DFT results

Crystal; Method; Remark; Energy of the substitutional N above the most stable state of N there [eV]; Energy of the interstitial N above the most stable state of N there [eV]
N diffusion along the Σ3 (110) twist grain boundary in bcc Mo; RPBE; the same calculation in r2SCAN missed its lab check; 1.54; 0.00